Calculated properties

## gaseous [GaH2F]2
PBE0-D3(BJ) results
Ga-H bond distance, center to ligand: 1.536 Å
Ga-F bond distance, center to ligand: 1.939 Å
IAO atomic charge at the Ga center: 0.83 e
net Bader charge on the Ga center: 1.49 e
interatomic distance between the two central atoms: 2.980 Å